Simulation summary

compound, symmetry, case, functional, remark, result
Cd3SSe2, P6_3mc, -, HSE06, -, a 4.287 Å; lattice parameter c 20.97 Å; density 5.248 g cm⁻³; mean distance to the closest neighbouring atom 2.603 Å; min. internuclear distance 2.552 Å
TiAl3-type Pd3V, -, -, LDA, -, electronic DOS in a window of about ±0.4 eV centered on the Fermi energy 0.989 states/eV per atom; largest local spin magnetic moment μ_spin 0.016 μB
AgCa2, I4/mmm, -, r2SCAN+SOC, -, electronic DOS in a window of about ±0.4 eV centered on the Fermi energy 0.794 states/eV per atom
S3SeSi2, Cm, "O_S (site 1 of 3), doped with 6.67% oxygen", HSE12s+SOC, -, calculated largest energy gap near the Fermi level 3.830 eV; calculated gap between the highest occupied and lowest unoccupied levels 3.830 eV
GePdZr, P2_1/m, "V_Zr^0 (next to 5 Ge, 6 Pd and 4 Zr), supercell size: 36 atoms", HSE06, "doubtful: the average over energy may be far from the value at the Fermi level itself, and can even change the other way", electronic DOS in a window of about ±0.4 eV centered on the Fermi energy 0.263 states/eV per atom
DyNiSb2, P4/nmm, -, LDA+U, -, electronic DOS in a window of about ±0.2 eV centered on the Fermi energy 0.591 states/eV per atom; electron spin polarization in an energy window around E_F -5.13 %; largest local spin magnetic moment μ_spin 4.966 μB
Fe5Si3, P6_3/mcm, "Ga_Fe (15-fold site), 1 out of 20", PBEsol, -, ΔE_sub 0.73 eV
Al3Cu2Rh(110) surface, P4/mmm, 10.7 Å thick film, PBEsol, -, surface formation energy 1.31 J m⁻²
C3HfTaV(100) surface, I4mm, 6.3 Å thick film, PBEsol, -, surface formation energy 3.38 J m⁻²
Al5BaPd2, Immm, -, r2SCAN+SOC, -, electronic DOS in a window of about ±0.4 eV centered on the Fermi energy 0.320 states/eV per atom
Al3Au2Ba, C2/m, -, MS0, doubtful: it includes the strain energy of another functional's geometry, formation energy from the elements -0.65 eV atom⁻¹
Al5Co4Ir, Cmmm, -, PBEsol, -, bulk modulus B_0 203 GPa
Al4As2GaSb3, I-4m2, -, r2SCAN+SOC, -, hole effective mass m_h* harmonically averaged over directions 0.183 m0
F2HLi, R-3m, "S_F, 1 out of 16", r²SCAN, -, a 3.009 Å; lattice parameter c 13.51 Å; mean distance between the dopant and the closest atom 1.436 Å; relative change in volume per atom 7.924 %
Sc5AsSe5, C2/m, -, HSE12s, -, electronic DOS in a window of about ±0.4 eV centered on the Fermi energy 0.274 states/eV per atom
Ni4Au2Si7, -, "(001) film, about 8 Å thick, with Co for the outermost Ni", r²SCAN, -, electron work function 4.84 eV